{"formula": "NbNi2Zn3(110) surface", "sg": "P4/mmm", "case": "8.1 Å thin film", "xc": "r²SCAN", "surface energy per unit area [J/m²]": 1.84}
{"formula": "Hf5Co4Pd(110) surface", "sg": "P4/mmm", "case": "8.8 Å thin film", "xc": "PET-OMat-S (machine-learned potential)", "surface energy per unit area [J/m²]": 1.40}
{"formula": "CaZnAs(010) surface", "sg": "C2/m", "case": "12.6 Å thin film", "xc": "SG4", "remark": "doubtful: it includes the strain energy of another functional's geometry", "surface energy per unit area [J/m²]": 0.72}
{"formula": "Zr3NbN3", "sg": "Cmcm", "case": "(010) surface, 9.0 Å film", "xc": "HSE", "remark": "doubtful: it includes the strain energy of another functional's geometry", "surface energy per unit area [J/m²]": 1.61}
{"formula": "Au3Cu(110) surface", "sg": "Pmmm", "case": "8.1 Å thin film", "xc": "EAM (force field)", "surface energy per unit area [J/m²]": 1.33}
{"formula": "LiAuH2(11-20) surface", "sg": "R-3m", "case": "14.1 Å thin film", "xc": "rev-vdW-DF2", "remark": "doubtful: it includes the strain energy of another functional's geometry", "surface energy per unit area [J/m²]": 0.49}
{"formula": "Nb5C2(110) surface", "sg": "C2/c", "case": "10.0 Å thin film", "xc": "vdW-DF-cx", "remark": "doubtful: it includes the strain energy of another functional's geometry", "surface energy per unit area [J/m²]": 3.21}
{"formula": "Y2Hf2Ir3", "sg": "R-3m", "case": "(10-11) surface, 11.7 Å film", "xc": "HISS", "remark": "doubtful: it includes the strain energy of another functional's geometry", "surface energy per unit area [J/m²]": 2.12}
{"formula": "TiV5(110) surface", "sg": "C2/m", "case": "10.9 Å thin film", "xc": "r2SCAN+rVV10", "remark": "doubtful: it includes the strain energy of another functional's geometry", "surface energy per unit area [J/m²]": 2.84}
{"formula": "SrLaCo(001) surface", "sg": "Cmcm", "case": "9.8 Å thin film", "xc": "r²SCAN", "surface energy per unit area [J/m²]": 0.52}
{"formula": "MgAlB4", "sg": "P6/mmm", "case": "(11-20) surface, 4.5 Å film", "xc": "GGA-PBEsol", "surface energy per unit area [J/m²]": 2.72}
{"formula": "CaRhBi(100) surface", "sg": "Pnma", "case": "14.6 Å thin film", "xc": "r²SCAN", "surface energy per unit area [J/m²]": 0.79}
{"formula": "Pt3AuZn2(110) surface", "sg": "P4/mmm", "case": "8.0 Å thin film", "xc": "PET-MAD-S 1.6 (machine-learned potential)", "surface energy per unit area [J/m²]": 1.62}
{"formula": "AgSn5(010) surface", "sg": "Cmmm", "case": "7.3 Å thin film", "xc": "DFT-LDA", "remark": "doubtful: it includes the strain energy of another functional's geometry", "surface energy per unit area [J/m²]": 0.50}
{"formula": "BaSrIrGa(11-20) surface", "sg": "R3m", "case": "6.5 Å thin film", "xc": "PET-OMAD-S (machine-learned potential)", "surface energy per unit area [J/m²]": 0.56}
{"formula": "AuAlS2(010) surface", "sg": "P2/c", "case": "3.5 Å thin film", "xc": "PET-MAD-S 1.6 (machine-learned potential)", "surface energy per unit area [J/m²]": 0.12}
{"formula": "V2Pt3(110) surface", "sg": "I4/mmm", "case": "7.6 Å thin film", "xc": "HSE", "remark": "doubtful: it includes the strain energy of another functional's geometry", "surface energy per unit area [J/m²]": 2.77}
{"formula": "Ag3Sn(100) surface", "sg": "Imm2", "case": "6.3 Å thin film", "xc": "HSE", "remark": "doubtful: it includes the strain energy of another functional's geometry", "surface energy per unit area [J/m²]": 0.62}
{"formula": "Sr2Ir2CuSi3(010) surface", "sg": "Amm2", "case": "4.2 Å thin film", "xc": "DFT-LDA", "remark": "doubtful: it includes the strain energy of another functional's geometry", "surface energy per unit area [J/m²]": 1.64}
{"formula": "Au3In4Sn2", "sg": "I-4m2", "case": "(100) surface, 9.3 Å film", "xc": "PBEsol+D3(BJ)", "remark": "doubtful: it includes the strain energy of another functional's geometry", "surface energy per unit area [J/m²]": 1.05}
{"formula": "CrB-type strontium monogermanide(001) surface", "case": "6.2 Å thin film", "xc": "HSE", "remark": "doubtful: it includes the strain energy of another functional's geometry", "surface energy per unit area [J/m²]": 0.75}
{"formula": "SrCuPtGe2(100) surface", "sg": "I-4m2", "case": "10.7 Å thin film", "xc": "GGA-PBEsol", "surface energy per unit area [J/m²]": 1.00}
{"formula": "ZnInGeAs3(010) surface", "sg": "Cm", "case": "6.1 Å thin film", "xc": "MACE-MPA-0 (machine-learned potential)", "surface energy per unit area [J/m²]": 0.46}
{"formula": "ZrCuSn(010) surface", "sg": "Pnma", "case": "8.6 Å thin film", "xc": "optB86b-vdW", "remark": "doubtful: it includes the strain energy of another functional's geometry", "surface energy per unit area [J/m²]": 1.65}
{"formula": "NbMoRuC(11-20) surface", "sg": "P-6m2", "case": "6.0 Å thin film", "xc": "r²SCAN", "surface energy per unit area [J/m²]": 2.71}
{"formula": "Hf2Al(100) surface", "sg": "I4/mcm", "case": "10.1 Å thin film", "xc": "r²SCAN", "surface energy per unit area [J/m²]": 2.21}
{"formula": "LiAuS2(110) surface", "sg": "C2/m", "case": "12.6 Å thin film", "xc": "PET-OMat-S (machine-learned potential)", "surface energy per unit area [J/m²]": 0.58}
{"formula": "Y6N5F", "sg": "C2/m", "case": "(010) surface, 5.2 Å film", "xc": "SevenNet-0 (machine-learned potential)", "surface energy per unit area [J/m²]": 2.39}
{"formula": "Ti2IrGe2(101) surface", "sg": "P4/mnc", "case": "9.6 Å thin film", "xc": "HSE", "remark": "doubtful: it includes the strain energy of another functional's geometry", "surface energy per unit area [J/m²]": 1.37}
{"formula": "TaIr(100) surface", "sg": "Pmma", "case": "13.7 Å thin film", "xc": "mBEEF", "remark": "doubtful: it includes the strain energy of another functional's geometry", "surface energy per unit area [J/m²]": 2.43}
{"formula": "Ta4Rh5", "sg": "I4/mmm", "case": "(100) surface, 12.6 Å film", "xc": "PET-OMat-S (machine-learned potential)", "surface energy per unit area [J/m²]": 2.55}
{"formula": "MnCoPtGa(110) surface", "sg": "F-43m", "case": "8.4 Å thin film", "xc": "DFT-LDA", "remark": "doubtful: it includes the strain energy of another functional's geometry", "surface energy per unit area [J/m²]": 2.24}